Simulation summary

| Crystal | Space group | Theory | Remark | Result | measured |
|---|---|---|---|---|---|
| NaPt₂Cu₃ | P6/mmm, No. 191 | r2SCAN | - | mass density 10.88 g/cm³; cohesive energy 4.13 eV atom⁻¹; density of states at the Fermi energy 0.38 per eV per atom | - |
| Er₂AuCl₇ | C2, No. 5 | vdW-DF3-opt2 | 4f levels left out | calculated band gap 3.54 eV | - |
| AgVF₄ | I4₁md, No. 109 | r2SCAN+rVV10 | - | cell volume per atom 13.7 Å3/atom | - |
| LuFe2SiC | Cmcm | r2SCAN | - | formation energy -0.45 eV atom⁻¹ | - |
| LuCuGe | P6₃mc, No. 186 | r2SCAN | - | mass density 9.76 g/cm³; cohesive energy 4.74 eV atom⁻¹; density of states at the Fermi energy 0.12 per eV per atom | - |
| YbCd₂Sb₂ | P3̄m1, No. 164 | r2SCAN | - | cell volume per atom 28.4 Å3/atom | - |
| LiAlV₄O₆ | C2/m, No. 12 | PBE+U | - | cell volume per atom 9.8 Å3/atom | - |
| Fe2O(AsO4) | C2/c | HSE06 | - | maximum local moment m_max 3.99 μ_B; magnetisation μ0M 0.00 T; energy of the lowest non-ferromagnetic order relative to the ferromagnetic state -50 meV per magnetic atom | - |
| marcasite CoS₂ | - | r2SCAN | - | mass density 4.73 g/cm³; cohesive energy 4.00 eV atom⁻¹; density of states at the Fermi energy 0.326 per eV per atom | CoS2 (Pa-3): density = 4.8213 g/cm³ (300 K) |
| 1T-TiS₂ | - | r2SCAN with spin-orbit coupling | - | r2SCAN VBM valley splitting 0.000 meV | - |
| BaSc₂ZrTe₆ | P312, No. 149 | r2SCAN+rVV10 | - | formation energy -1.43 eV atom⁻¹ | - |
| NaBeAsO₄ | Cc, No. 9 | r2SCAN | - | formation energy -2.07 eV atom⁻¹ | - |